Relaxed structures from a DFT study of Zn on Ge's site in Ge4Se3S (P-1)

They can include metastable forms and reference structures, such as a clean host or a free molecule. Learned potentials proposed many of the starting structures, and made any amorphous part.

A periodic cell (Ge31S8Se24Zn), relaxed in r2SCAN+rVV10:
64
Lattice="-11.7588 0.0165 -0.0215 3.5389 -2.9523 -10.8487 -3.7098 -11.5476 0.0072" pbc="T T T"
Ge -5.927 -13.43 -9.568
Ge -1.088 -7.672 -9.552
Ge -6.969 -7.607 -9.578
Ge -3.431 -10.576 -9.465
Ge -4.544 -4.775 -9.463
Ge -9.259 -10.572 -9.444
Ge 1.365 -4.847 -9.437
Se -2.546 -13.876 -9.302
Se -0.014 -10.876 -9.293
Se -8.445 -13.791 -9.239
Se -5.951 -10.903 -9.244
Se -9.446 -8.038 -9.241
Se -3.581 -8.047 -9.238
Se -1.164 -5.156 -9.227
Se -7.06 -5.073 -9.217
Zn -12.09 -13.163 -8.903
S -2.966 -10.953 -7.097
S -8.849 -10.928 -7.062
Se -6.522 -7.981 -7.065
S -9.945 -5.152 -7.075
S -4.081 -5.147 -7.087
Se -1.768 -2.22 -7.056
Se -0.654 -7.984 -7.038
Ge -2.971 -13.378 -6.77
Ge -0.577 -10.513 -6.775
Se -7.512 -2.299 -6.834
Ge -8.716 -13.343 -6.72
Ge -6.465 -10.521 -6.748
Ge -9.894 -7.565 -6.738
Ge -4.013 -7.562 -6.732
Ge -7.551 -4.842 -6.713
Ge -1.702 -4.763 -6.742
Ge -4.344 -9.742 -4.154
Ge -7.909 -6.924 -4.155
Ge -2.025 -6.933 -4.161
Ge -11.309 -3.955 -4.155
Ge -3.124 -1.159 -4.161
Ge -8.988 -1.148 -4.16
Ge -10.224 -9.732 -4.146
Ge -5.44 -3.954 -4.13
Se -4.303 -12.292 -3.862
Se -11.266 -6.498 -3.867
Se -5.392 -6.498 -3.857
Se -10.185 -12.264 -3.813
S -7.839 -9.341 -3.816
S -1.955 -9.349 -3.815
S -8.935 -3.568 -3.794
S -3.056 -3.569 -3.807
Se -4.86 -9.373 -1.665
Se -10.766 -9.339 -1.661
Se -2.46 -6.463 -1.662
Se -8.343 -6.448 -1.652
Se -11.853 -3.561 -1.667
Se -9.434 -0.67 -1.659
Se -3.539 -0.687 -1.661
Se -5.968 -3.582 -1.643
Ge -13.291 -9.677 -1.46
Ge -7.379 -9.7 -1.442
Ge -4.953 -6.852 -1.353
Ge -10.842 -6.811 -1.356
Ge -8.491 -3.914 -1.423
Ge -2.609 -3.933 -1.433
Ge -0.186 -1.046 -1.364
Ge -6.039 -1.052 -1.323

A periodic cell (Ge31S8Se24Zn, charge -2), relaxed in r2SCAN+rVV10:
64
Lattice="-11.7588 0.0165 -0.0215 3.5389 -2.9523 -10.8487 -3.7098 -11.5476 0.0072" pbc="T T T"
Zn -11.789 -13.35 -9.613
Ge -1.081 -7.676 -9.561
Ge -7.008 -7.645 -9.649
Ge -5.846 -13.48 -9.512
Ge -9.343 -10.536 -9.483
Ge -4.499 -4.771 -9.472
Ge -3.407 -10.628 -9.448
Ge 1.28 -4.705 -9.449
Se -0.062 -10.879 -9.288
Se -3.57 -8.076 -9.255
Se -9.48 -7.996 -9.263
Se -8.378 -13.817 -9.209
Se -2.604 -13.784 -9.183
Se -5.921 -10.946 -9.224
Se -7.05 -5.128 -9.223
Se -1.23 -5.148 -9.225
S -8.886 -10.915 -7.099
S -2.971 -10.923 -7.074
Se -6.533 -8 -7.113
S -4.11 -5.172 -7.086
S -9.995 -5.087 -7.073
Se -7.641 -2.189 -7.088
Se -0.644 -8.001 -7.044
Se -1.778 -2.244 -7.002
Ge -12.323 -10.554 -6.828
Ge -4.03 -7.59 -6.758
Ge -8.863 -13.333 -6.691
Ge -2.968 -13.346 -6.678
Ge -6.504 -10.531 -6.749
Ge -9.897 -7.499 -6.738
Ge -1.726 -4.788 -6.724
Ge -7.647 -4.645 -6.654
Ge -4.348 -9.885 -4.253
Ge -2.032 -7.072 -4.196
Ge -3.025 -1.156 -4.185
Ge -10.313 -9.692 -4.113
Ge -7.949 -6.888 -4.147
Ge 0.38 -4.015 -4.083
Ge -5.429 -3.919 -4.112
Ge -9.115 -1.143 -4.117
Se -10.274 -12.254 -3.853
Se -11.276 -6.591 -3.918
Se -5.426 -6.471 -3.859
Se -4.306 -12.315 -3.763
S -1.976 -9.455 -3.796
S -7.901 -9.301 -3.842
S -8.968 -3.565 -3.842
S -3.043 -3.581 -3.801
Se -4.909 -9.392 -1.748
Se -2.473 -6.533 -1.7
Se -8.392 -6.414 -1.655
Se -11.783 -3.723 -1.68
Se -5.991 -3.54 -1.651
Se -3.571 -0.661 -1.676
Se -10.744 -9.337 -1.639
Ge -7.416 -9.693 -1.472
Ge -8.528 -3.884 -1.475
Se -9.396 -0.663 -1.545
Ge -13.292 -9.731 -1.356
Ge -4.96 -6.897 -1.365
Ge -10.907 -6.767 -1.394
Ge -2.486 -3.987 -1.43
Ge -6.072 -0.996 -1.368
Ge -11.658 -0.769 -0.377

A periodic cell (Ge31S8Se24Zn, charge -1, atomic moments summing to 0.6 μB), relaxed in r2SCAN+rVV10:
64
Lattice="-11.7588 0.0165 -0.0215 3.5389 -2.9523 -10.8487 -3.7098 -11.5476 0.0072" pbc="T T T"
Ge -6.99 -7.688 -9.614
Ge -1.08 -7.697 -9.563
Ge -5.89 -13.472 -9.528
Zn -11.953 -13.388 -9.546
Ge -9.338 -10.561 -9.485
Ge -3.43 -10.616 -9.451
Ge -4.496 -4.781 -9.461
Ge 1.284 -4.741 -9.445
Se -0.069 -10.923 -9.327
Se -3.574 -8.072 -9.257
Se -8.408 -13.816 -9.214
Se -2.631 -13.812 -9.222
Se -5.947 -10.944 -9.226
Se -9.475 -8.021 -9.246
Se -7.033 -5.157 -9.224
Se -1.201 -5.167 -9.235
S -8.892 -10.922 -7.101
S -2.973 -10.941 -7.077
Se -6.527 -8.002 -7.087
Se -0.647 -8.031 -7.051
S -4.087 -5.176 -7.086
S -10 -5.105 -7.095
Se -7.639 -2.22 -7.118
Se -1.776 -2.241 -7.01
Ge -12.32 -10.584 -6.85
Ge -4.015 -7.598 -6.755
Ge -2.966 -13.354 -6.699
Ge -8.862 -13.336 -6.704
Ge -6.506 -10.537 -6.745
Ge -9.908 -7.529 -6.739
Ge -1.706 -4.785 -6.73
Ge -7.649 -4.68 -6.672
Ge -4.331 -9.863 -4.21
Ge -2.037 -7.01 -4.17
Ge -7.94 -6.896 -4.155
Ge -3.008 -1.16 -4.176
Ge -10.296 -9.681 -4.132
Ge -5.408 -3.935 -4.136
Ge -9.099 -1.108 -4.123
Ge 0.365 -3.914 -4.042
Se -10.254 -12.226 -3.862
Se -11.295 -6.491 -3.884
Se -5.418 -6.476 -3.86
S -1.956 -9.415 -3.779
S -7.893 -9.309 -3.837
S -3.02 -3.586 -3.79
S -8.983 -3.531 -3.841
Se -4.284 -12.301 -3.669
Se -4.904 -9.365 -1.724
Se -2.464 -6.494 -1.675
Se -8.374 -6.408 -1.663
Se -5.985 -3.545 -1.671
Se -3.551 -0.665 -1.682
Se -10.768 -9.314 -1.64
Se -11.816 -3.619 -1.574
Se -9.344 -0.659 -1.562
Ge -7.409 -9.693 -1.471
Ge -8.509 -3.878 -1.477
Ge -13.287 -9.69 -1.392
Ge -4.963 -6.866 -1.356
Ge -10.881 -6.768 -1.378
Ge -2.559 -3.951 -1.405
Ge -6.049 -1.01 -1.377
Ge -11.662 -0.947 -0.589

A periodic cell (Ge31S8Se24Zn), relaxed in r2SCAN+rVV10 with forces of up to 0.10 eV/Å left:
64
Lattice="-11.7588 0.0165 -0.0215 3.5389 -2.9523 -10.8487 -3.7098 -11.5476 0.0072" pbc="T T T"
Ge -11.733 -13.507 -9.572
Ge -5.889 -13.43 -9.515
Ge -9.237 -10.57 -9.458
Ge -6.942 -7.652 -9.52
Ge -1.057 -7.624 -9.484
Se 0.017 -10.998 -9.38
Ge -3.518 -10.597 -9.42
Ge -4.514 -4.801 -9.425
Ge 1.365 -4.81 -9.422
Se -8.373 -13.816 -9.199
Se -2.478 -13.829 -9.223
Se -6.013 -10.894 -9.196
Se -3.561 -8.05 -9.203
Se -9.438 -8.04 -9.241
Se -7.03 -5.13 -9.192
Se -1.164 -5.116 -9.201
Zn -0.985 -10.257 -7.368
S -8.912 -10.905 -7.066
S -9.936 -5.148 -7.068
Se -7.626 -2.149 -7.057
S -3.093 -10.983 -7.017
Se -6.521 -7.979 -7.008
S -4.072 -5.154 -7.048
Se -1.731 -2.221 -7.016
Se -0.586 -7.957 -6.944
Ge -8.827 -13.312 -6.702
Ge -6.524 -10.523 -6.69
Ge -9.828 -7.567 -6.733
Ge -4.004 -7.567 -6.699
Ge -1.691 -4.753 -6.706
Ge -7.567 -4.699 -6.704
Ge 0.793 -1.828 -6.722
Ge -2.008 -6.965 -4.158
Ge -4.34 -9.753 -4.146
Ge -10.246 -9.691 -4.113
Ge -7.899 -6.918 -4.133
Ge -11.316 -3.96 -4.138
Ge -5.441 -3.958 -4.127
Ge -3.123 -1.156 -4.138
Ge -9.031 -1.128 -4.128
Se -10.206 -12.255 -3.836
Se -4.316 -12.294 -3.82
S -1.954 -9.375 -3.792
S -7.859 -9.335 -3.787
Se -11.253 -6.499 -3.835
Se -5.386 -6.498 -3.834
S -3.056 -3.568 -3.797
S -8.932 -3.536 -3.793
Se -4.87 -9.374 -1.664
Se -2.447 -6.462 -1.661
Se -10.76 -9.342 -1.627
Se -8.334 -6.443 -1.627
Se -11.845 -3.58 -1.647
Se -5.965 -3.572 -1.634
Se -9.437 -0.677 -1.633
Se -3.557 -0.681 -1.638
Ge -13.289 -9.682 -1.437
Ge -7.385 -9.697 -1.415
Ge -8.479 -3.912 -1.414
Ge -2.603 -3.939 -1.421
Ge -10.838 -6.811 -1.326
Ge -4.939 -6.848 -1.321
Ge -0.179 -1.07 -1.315
Ge -6.059 -1.041 -1.347

A periodic cell (Ge31S8Se24Zn, charge -2), relaxed in r2SCAN+rVV10 with forces of up to 0.11 eV/Å left:
64
Lattice="-11.7588 0.0165 -0.0215 3.5389 -2.9523 -10.8487 -3.7098 -11.5476 0.0072" pbc="T T T"
Ge -11.782 -13.309 -9.572
Ge -5.895 -13.446 -9.528
Ge -6.958 -7.658 -9.525
Ge -9.38 -10.575 -9.41
Ge -1.016 -7.712 -9.428
Ge -4.527 -4.81 -9.431
Ge 1.392 -4.761 -9.415
Ge -3.407 -10.609 -9.343
Se -8.396 -13.824 -9.206
Se -2.503 -13.779 -9.19
Se -5.967 -10.929 -9.222
Se -3.535 -8.054 -9.21
Se -9.45 -8.027 -9.182
Se -7.025 -5.14 -9.159
Se -1.125 -5.146 -9.219
Se -0.066 -10.905 -8.985
S -4.026 -5.177 -7.062
S -8.842 -10.932 -7.013
S -3.093 -10.908 -6.99
Se -6.48 -8.017 -7.027
S -9.953 -5.105 -7.045
Se -7.601 -2.211 -6.992
Se -1.757 -2.233 -7.028
Se -0.633 -7.937 -6.937
Ge -8.768 -13.345 -6.679
Ge -2.979 -13.267 -6.69
Ge -6.428 -10.554 -6.71
Ge -3.962 -7.596 -6.726
Ge -9.917 -7.515 -6.676
Ge -1.64 -4.786 -6.725
Ge -7.581 -4.74 -6.607
Zn -12.47 -10.41 -6.353
Ge -12.469 -12.522 -4.743
Ge -10.32 -9.956 -4.524
Ge -11.216 -4.012 -4.174
Ge -7.866 -7.014 -4.109
Ge -2.083 -6.864 -4.067
Ge -5.419 -3.967 -4.1
Ge -3.141 -1.109 -4.097
Ge -4.5 -9.655 -4.035
Se -10.099 -12.358 -3.93
S -8.878 -3.814 -3.87
Se -4.362 -12.218 -3.808
S -7.685 -9.384 -3.821
Se -11.292 -6.539 -3.834
Se -5.354 -6.497 -3.778
S -3.042 -3.532 -3.765
S -2.103 -9.236 -3.737
Se -10.796 -9.444 -1.866
Se -9.418 -0.631 -1.902
Se -11.794 -3.555 -1.671
Se -8.315 -6.571 -1.606
Se -2.447 -6.393 -1.562
Ge -8.526 -4 -1.554
Se -5.985 -3.593 -1.639
Se -3.598 -0.659 -1.61
Ge -7.469 -9.633 -1.471
Se -4.901 -9.321 -1.521
Ge -13.271 -9.73 -1.427
Ge -10.82 -6.972 -1.358
Ge -2.554 -3.857 -1.399
Ge -6.108 -1.046 -1.362
Ge -0.064 -1.04 -1.348
Ge -4.946 -6.79 -1.247

A periodic cell (Ge31S8Se24Zn, charge -1, atomic moments summing to 0.5 μB), relaxed in r2SCAN+rVV10:
64
Lattice="-11.7588 0.0165 -0.0215 3.5389 -2.9523 -10.8487 -3.7098 -11.5476 0.0072" pbc="T T T"
Ge -5.886 -13.459 -9.535
Ge -11.753 -13.402 -9.542
Ge -6.944 -7.683 -9.522
Ge -9.343 -10.592 -9.426
Ge -3.435 -10.619 -9.368
Ge -1.017 -7.725 -9.416
Ge -4.506 -4.825 -9.433
Ge 1.381 -4.805 -9.414
Se -8.379 -13.841 -9.216
Se -2.492 -13.818 -9.201
Se -5.976 -10.934 -9.232
Se -3.533 -8.071 -9.202
Se -9.442 -8.046 -9.206
Se -7.017 -5.16 -9.207
Se -1.133 -5.172 -9.209
Se -0.056 -10.954 -9.086
S -8.852 -10.943 -7.057
S -4.041 -5.187 -7.061
S -9.929 -5.146 -7.059
S -3.102 -10.96 -7.005
Se -6.495 -8.018 -7.019
Se -7.599 -2.231 -7.024
Se -1.746 -2.249 -7.029
Se -0.612 -7.995 -6.919
Ge -8.793 -13.346 -6.709
Ge -2.959 -13.331 -6.704
Ge -6.461 -10.568 -6.735
Zn -0.786 -10.492 -6.667
Ge -9.884 -7.561 -6.702
Ge -3.978 -7.603 -6.72
Ge -7.547 -4.756 -6.699
Ge -1.657 -4.793 -6.723
Ge -12.615 -12.576 -4.383
Ge -10.26 -9.739 -4.187
Ge -11.266 -3.956 -4.169
Ge -4.389 -9.715 -4.108
Ge -7.909 -6.916 -4.131
Ge -2.025 -6.907 -4.138
Ge -5.428 -3.954 -4.111
Ge -3.119 -1.142 -4.137
Se -10.15 -12.259 -3.85
S -8.898 -3.575 -3.867
Se -4.321 -12.264 -3.817
S -7.843 -9.328 -3.802
S -2.007 -9.303 -3.766
Se -11.257 -6.497 -3.827
Se -5.387 -6.493 -3.807
S -3.043 -3.553 -3.775
Se -9.419 -0.625 -1.783
Se -10.778 -9.351 -1.666
Se -11.811 -3.563 -1.668
Se -4.889 -9.345 -1.611
Se -8.34 -6.44 -1.63
Se -2.453 -6.439 -1.619
Se -5.965 -3.576 -1.635
Se -3.56 -0.661 -1.635
Ge -8.501 -3.89 -1.501
Ge -13.296 -9.679 -1.415
Ge -7.421 -9.668 -1.432
Ge -2.573 -3.907 -1.405
Ge -10.838 -6.829 -1.318
Ge -4.949 -6.815 -1.292
Ge -0.115 -1.051 -1.332
Ge -6.058 -1.049 -1.332

A periodic cell (Ge31S8Se24Zn), relaxed in r2SCAN+rVV10 with forces of up to 0.12 eV/Å left:
64
Lattice="-11.7588 0.0165 -0.0215 3.5389 -2.9523 -10.8487 -3.7098 -11.5476 0.0072" pbc="T T T"
Ge -11.754 -13.429 -9.522
Ge -5.901 -13.419 -9.532
Ge -9.319 -10.551 -9.467
Ge -3.444 -10.567 -9.454
Ge -1.095 -7.656 -9.547
Ge -6.975 -7.636 -9.537
Ge -4.548 -4.771 -9.451
Ge 1.349 -4.806 -9.45
Se -8.396 -13.783 -9.208
Se -2.504 -13.816 -9.243
Se -5.966 -10.896 -9.23
Se -0.081 -10.906 -9.227
Se -9.472 -8.018 -9.246
Se -3.592 -8.031 -9.243
Se -7.063 -5.117 -9.201
Se -1.177 -5.132 -9.24
S -8.877 -10.894 -7.088
S -2.997 -10.93 -7.092
S -9.983 -5.123 -7.089
S -4.081 -5.142 -7.073
Se -6.539 -7.977 -7.031
Se -0.666 -7.997 -7.038
Se -7.643 -2.18 -7.019
Se -1.727 -2.215 -7.029
Ge -2.915 -13.361 -6.754
Ge -8.826 -13.306 -6.718
Ge -6.494 -10.517 -6.738
Ge -0.604 -10.54 -6.747
Ge -4.019 -7.555 -6.734
Ge -9.911 -7.536 -6.746
Ge -1.695 -4.763 -6.743
Ge -7.6 -4.722 -6.716
Ge -2.046 -6.95 -4.156
Ge -7.928 -6.925 -4.17
Ge -5.433 -3.952 -4.176
Ge -3.036 -1.17 -4.208
Ge -4.34 -9.754 -4.149
Ge -10.278 -9.678 -4.147
Ge 0.398 -3.952 -4.124
Se -10.14 -12.209 -3.923
Se -11.3 -6.481 -3.854
Se -5.407 -6.495 -3.867
S -8.976 -3.652 -3.85
Se -4.216 -12.289 -3.831
S -1.97 -9.364 -3.781
S -7.883 -9.333 -3.83
S -3.045 -3.582 -3.827
Zn -8.635 -1.442 -3.511
Se -4.907 -9.345 -1.673
Se -8.339 -6.494 -1.652
Se -2.487 -6.449 -1.658
Se -5.976 -3.569 -1.684
Se -3.507 -0.691 -1.699
Se -10.796 -9.342 -1.646
Se -11.862 -3.562 -1.645
Ge -7.414 -9.702 -1.46
Se -9.518 -0.589 -1.484
Ge -13.32 -9.603 -1.413
Ge -4.986 -6.818 -1.358
Ge -8.497 -3.988 -1.443
Ge -2.625 -3.916 -1.442
Ge -5.989 -1.032 -1.399
Ge -10.853 -6.822 -1.349
Ge -0.243 -1.055 -1.307

A periodic cell (Ge31S8Se24Zn, charge -2), relaxed in r2SCAN+rVV10:
64
Lattice="-11.7588 0.0165 -0.0215 3.5389 -2.9523 -10.8487 -3.7098 -11.5476 0.0072" pbc="T T T"
Ge -11.827 -13.326 -9.663
Ge -6.985 -7.701 -9.566
Ge -5.794 -13.511 -9.468
Ge -9.407 -10.564 -9.529
Ge -4.529 -4.835 -9.523
Ge 1.322 -4.636 -9.503
Ge -1.015 -7.613 -9.441
Se -8.349 -13.853 -9.313
Se -5.844 -10.954 -9.26
Ge -3.29 -10.65 -9.3
Se -3.513 -8.08 -9.257
Se -9.476 -8.027 -9.262
Se -7.051 -5.173 -9.291
Se -1.194 -5.047 -9.273
Se -2.505 -13.714 -9.158
Se -0.089 -10.891 -9.164
S -8.822 -10.967 -7.154
Se -7.607 -2.19 -7.165
Se -6.504 -8.031 -7.074
S -4.1 -5.186 -7.135
S -9.962 -5.051 -7.147
Se -0.64 -7.841 -6.987
Se -1.86 -2.215 -6.992
Ge -8.777 -13.376 -6.82
S -3.095 -10.83 -6.845
Ge -6.464 -10.591 -6.812
Ge -3.994 -7.579 -6.803
Ge -9.941 -7.453 -6.755
Ge -7.589 -4.687 -6.804
Ge -1.716 -4.732 -6.777
Ge -2.937 -13.08 -6.087
Ge -12.691 -10.624 -5.867
Ge -1.986 -6.928 -4.338
Zn -8.954 -1.183 -4.258
Ge -4.423 -9.73 -4.236
Ge -7.894 -6.939 -4.155
Ge -11.284 -3.968 -4.185
Ge -5.48 -3.983 -4.158
Ge -3.186 -1.183 -4.233
Ge -10.163 -9.749 -4.145
Se -4.354 -12.275 -3.865
Se -10.146 -12.25 -3.897
S -1.984 -9.36 -3.886
Se -11.253 -6.498 -3.896
S -8.949 -3.596 -3.9
S -7.798 -9.343 -3.768
Se -5.399 -6.508 -3.798
S -3.099 -3.579 -3.822
Se -9.451 -0.655 -1.762
Se -4.807 -9.4 -1.71
Se -10.749 -9.347 -1.671
Se -2.426 -6.479 -1.747
Se -8.352 -6.438 -1.663
Se -11.839 -3.578 -1.695
Se -6.006 -3.567 -1.684
Se -3.535 -0.708 -1.696
Ge -8.534 -3.892 -1.546
Ge -13.253 -9.746 -1.382
Ge -7.32 -9.749 -1.358
Ge -10.847 -6.818 -1.368
Ge -2.601 -3.956 -1.441
Ge -6.065 -1.031 -1.419
Ge -4.87 -6.892 -1.255
Ge -0.113 -1.066 -1.267

A periodic cell (Ge31S8Se24Zn, charge -1, atomic moments summing to 0.5 μB), relaxed in r2SCAN+rVV10:
64
Lattice="-11.7588 0.0165 -0.0215 3.5389 -2.9523 -10.8487 -3.7098 -11.5476 0.0072" pbc="T T T"
Ge -11.748 -13.431 -9.556
Ge -6.981 -7.675 -9.56
Ge -5.833 -13.472 -9.5
Ge -1.068 -7.675 -9.482
Ge -4.524 -4.81 -9.478
Ge -9.352 -10.578 -9.448
Ge -3.416 -10.59 -9.432
Ge 1.359 -4.772 -9.436
Se -8.35 -13.823 -9.253
Se -5.938 -10.932 -9.242
Se -9.477 -8.041 -9.23
Se -3.574 -8.049 -9.236
Se -7.045 -5.151 -9.248
Se -1.16 -5.135 -9.219
Se -2.468 -13.802 -9.142
Se -0.084 -10.944 -9.109
S -8.84 -10.948 -7.089
Se -6.526 -8.005 -7.056
S -4.079 -5.158 -7.095
S -9.955 -5.144 -7.086
Se -7.568 -2.25 -7.068
S -3.015 -10.908 -7.031
Se -0.662 -7.991 -6.98
Se -1.738 -2.214 -6.997
Ge -6.465 -10.55 -6.758
Ge -8.756 -13.366 -6.749
Ge -9.911 -7.553 -6.717
Ge -4.013 -7.569 -6.745
Ge -7.562 -4.773 -6.744
Ge -1.694 -4.756 -6.729
Ge -2.871 -13.282 -6.562
Ge -12.429 -10.588 -6.566
Ge -6.84 -12.668 -4.158
Ge -10.215 -9.731 -4.154
Ge -2.05 -6.918 -4.169
Ge -11.309 -3.952 -4.18
Zn -8.885 -1.227 -4.224
Ge -4.365 -9.719 -4.147
Ge -7.93 -6.906 -4.144
Ge -5.461 -3.919 -4.141
Se -10.152 -12.238 -3.917
Se -11.294 -6.492 -3.864
S -8.956 -3.61 -3.904
Se -4.316 -12.257 -3.844
S -7.839 -9.317 -3.801
S -1.986 -9.315 -3.812
Se -5.415 -6.468 -3.845
S -3.077 -3.54 -3.806
Se -9.461 -0.631 -1.788
Se -10.767 -9.347 -1.671
Se -2.479 -6.428 -1.65
Se -11.853 -3.553 -1.685
Se -6.01 -3.547 -1.672
Se -3.546 -0.657 -1.654
Se -4.88 -9.333 -1.65
Se -8.361 -6.429 -1.649
Ge -8.545 -3.874 -1.541
Ge -13.291 -9.701 -1.446
Ge -7.398 -9.678 -1.425
Ge -10.855 -6.822 -1.359
Ge -2.613 -3.893 -1.435
Ge -6.071 -1.006 -1.43
Ge -4.969 -6.807 -1.343
Ge -0.144 -1.032 -1.343

A periodic cell (Ge31S8Se24Zn), relaxed in r2SCAN+rVV10:
64
Lattice="-11.7588 0.0165 -0.0215 3.5389 -2.9523 -10.8487 -3.7098 -11.5476 0.0072" pbc="T T T"
Ge -11.739 -13.505 -9.541
Ge -5.9 -13.412 -9.494
Ge -6.945 -7.639 -9.488
Ge -9.236 -10.566 -9.43
Ge -3.516 -10.566 -9.409
Ge -1.053 -7.634 -9.443
Ge -4.523 -4.778 -9.396
Ge 1.361 -4.806 -9.386
Se 0.021 -10.998 -9.346
Se -8.386 -13.791 -9.173
Se -2.487 -13.826 -9.196
Se -6.013 -10.878 -9.174
Se -9.44 -8.029 -9.212
Se -3.561 -8.021 -9.181
Se -7.037 -5.116 -9.16
Se -1.162 -5.129 -9.159
Zn -0.952 -10.267 -7.314
S -3.091 -10.971 -7.011
S -8.907 -10.893 -7.037
Se -6.518 -7.964 -6.98
S -9.941 -5.145 -7.034
S -4.074 -5.14 -7.023
Se -1.743 -2.208 -6.997
Se -7.632 -2.137 -7.027
Se -0.581 -7.953 -6.905
Ge -2.935 -13.355 -6.691
Ge -8.83 -13.301 -6.671
Ge -6.515 -10.507 -6.666
Ge -9.825 -7.565 -6.703
Ge -4 -7.555 -6.677
Ge -7.575 -4.689 -6.668
Ge -1.695 -4.734 -6.672
Ge -10.244 -9.671 -4.083
Ge -4.35 -9.73 -4.104
Ge -7.899 -6.9 -4.111
Ge -2.011 -6.941 -4.123
Ge -11.319 -3.941 -4.11
Ge -5.443 -3.938 -4.099
Ge -9.032 -1.1 -4.102
Ge -3.129 -1.135 -4.111
Se -4.321 -12.272 -3.798
Se -10.207 -12.236 -3.806
S -1.961 -9.353 -3.76
S -7.858 -9.317 -3.759
Se -11.256 -6.479 -3.802
Se -5.386 -6.482 -3.808
S -8.937 -3.508 -3.772
S -3.059 -3.546 -3.766
Se -10.761 -9.323 -1.598
Se -4.876 -9.346 -1.627
Se -8.331 -6.426 -1.6
Se -2.451 -6.441 -1.626
Se -11.848 -3.556 -1.622
Se -5.966 -3.554 -1.608
Se -9.44 -0.662 -1.607
Se -3.559 -0.665 -1.611
Ge -13.289 -9.666 -1.405
Ge -7.389 -9.681 -1.383
Ge -8.479 -3.894 -1.391
Ge -2.605 -3.919 -1.388
Ge -10.835 -6.791 -1.294
Ge -4.947 -6.818 -1.297
Ge -6.058 -1.026 -1.317
Ge -0.185 -1.048 -1.291

A periodic cell (Ge31S8Se24Zn, charge -1, atomic moments summing to 0.5 μB), relaxed in r2SCAN+rVV10 with forces of up to 0.13 eV/Å left:
64
Lattice="-11.7588 0.0165 -0.0215 3.5389 -2.9523 -10.8487 -3.7098 -11.5476 0.0072" pbc="T T T"
Ge -11.763 -13.387 -9.556
Ge -5.905 -13.421 -9.535
Ge -9.341 -10.57 -9.453
Ge -6.954 -7.657 -9.528
Ge -3.438 -10.595 -9.373
Ge -1.042 -7.688 -9.441
Ge -4.526 -4.791 -9.441
Ge 1.361 -4.779 -9.428
Se -8.398 -13.804 -9.217
Se -2.507 -13.796 -9.225
Se -5.983 -10.894 -9.234
Se -9.451 -8.023 -9.231
Se -3.553 -8.046 -9.212
Se -7.037 -5.128 -9.225
Se -1.156 -5.137 -9.224
Se -0.056 -10.929 -9.136
S -8.879 -10.909 -7.072
S -4.062 -5.158 -7.071
S -9.948 -5.122 -7.079
S -3.077 -10.945 -7.016
Se -6.52 -7.991 -7.026
Se -7.63 -2.191 -7.042
Se -1.761 -2.217 -7.038
Se -0.626 -7.972 -6.949
Ge -8.826 -13.312 -6.708
Ge -2.961 -13.304 -6.725
Ge -6.489 -10.539 -6.738
Zn -0.725 -10.498 -6.69
Ge -3.998 -7.573 -6.726
Ge -9.907 -7.539 -6.732
Ge -1.677 -4.758 -6.737
Ge -7.57 -4.727 -6.724
Ge -12.678 -12.569 -4.312
Ge -10.313 -9.732 -4.237
Ge -7.925 -6.906 -4.163
Ge -2.042 -6.895 -4.156
Ge -3.136 -1.13 -4.152
Ge -4.404 -9.694 -4.137
Ge -5.452 -3.942 -4.139
Ge 0.452 -3.937 -4.149
Se -10.194 -12.244 -3.856
S -8.938 -3.528 -3.864
Se -4.337 -12.243 -3.833
S -7.876 -9.313 -3.838
S -2.023 -9.293 -3.778
Se -11.277 -6.465 -3.849
Se -5.402 -6.475 -3.826
S -3.067 -3.539 -3.796
Se -10.806 -9.332 -1.701
Se -8.358 -6.426 -1.655
Se -5.986 -3.555 -1.657
Se -11.845 -3.541 -1.671
Se -9.455 -0.61 -1.748
Se -3.584 -0.644 -1.653
Se -4.913 -9.335 -1.642
Se -2.472 -6.425 -1.642
Ge -7.447 -9.649 -1.468
Ge -8.516 -3.881 -1.501
Ge -13.316 -9.645 -1.426
Ge -2.604 -3.894 -1.421
Ge -10.855 -6.812 -1.345
Ge -4.965 -6.81 -1.305
Ge -6.079 -1.026 -1.348
Ge -0.167 -1.025 -1.341

A periodic cell (Ge31S8Se24Zn, charge -2), relaxed in r2SCAN+rVV10:
64
Lattice="-11.7588 0.0165 -0.0215 3.5389 -2.9523 -10.8487 -3.7098 -11.5476 0.0072" pbc="T T T"
Ge -11.8 -13.271 -9.661
Ge -5.895 -13.432 -9.565
Ge -6.978 -7.629 -9.575
Ge -9.402 -10.55 -9.498
Ge -1.022 -7.71 -9.459
Ge -4.532 -4.789 -9.476
Ge 1.384 -4.739 -9.458
Ge -3.391 -10.592 -9.355
Se -8.4 -13.805 -9.26
Se -5.959 -10.916 -9.267
Se -1.126 -5.135 -9.258
Se -2.52 -13.752 -9.245
Se -9.47 -7.999 -9.237
Se -3.539 -8.041 -9.245
Se -7.032 -5.11 -9.211
Se -0.085 -10.871 -9.118
S -8.869 -10.905 -7.093
Se -6.492 -7.991 -7.078
S -4.045 -5.155 -7.103
S -9.957 -5.085 -7.087
Se -7.62 -2.153 -7.058
Se -1.764 -2.218 -7.064
S -3.122 -10.881 -7.005
Se -0.633 -7.919 -6.967
Ge -6.466 -10.536 -6.775
Ge -3.981 -7.574 -6.768
Ge -1.654 -4.77 -6.766
Ge -8.796 -13.303 -6.747
Ge -2.978 -13.247 -6.733
Ge -9.912 -7.501 -6.722
Ge -7.584 -4.681 -6.665
Zn -0.857 -10.291 -6.082
Ge -12.476 -12.494 -4.767
Ge -10.293 -9.873 -4.411
Ge -11.193 -4.006 -4.231
Ge -6.867 -12.654 -4.145
Ge -4.538 -9.647 -4.104
Ge -7.876 -6.967 -4.134
Ge -2.095 -6.822 -4.125
Ge -5.429 -3.961 -4.141
Se -10.104 -12.31 -3.95
Se -4.378 -12.207 -3.862
S -7.727 -9.367 -3.852
Se -11.298 -6.532 -3.872
S -8.859 -3.834 -3.905
S -2.132 -9.206 -3.806
Se -5.368 -6.482 -3.79
S -3.048 -3.526 -3.814
Se -9.432 -0.609 -1.964
Se -10.809 -9.415 -1.83
Se -5.983 -3.589 -1.676
Se -11.795 -3.541 -1.728
Se -3.606 -0.654 -1.656
Se -4.911 -9.331 -1.585
Se -8.323 -6.555 -1.633
Se -2.442 -6.382 -1.618
Ge -8.525 -3.984 -1.586
Ge -13.303 -9.72 -1.479
Ge -7.475 -9.634 -1.496
Ge -10.834 -6.921 -1.381
Ge -2.553 -3.841 -1.45
Ge -6.111 -1.053 -1.387
Ge -0.077 -1.028 -1.4
Ge -4.924 -6.806 -1.231
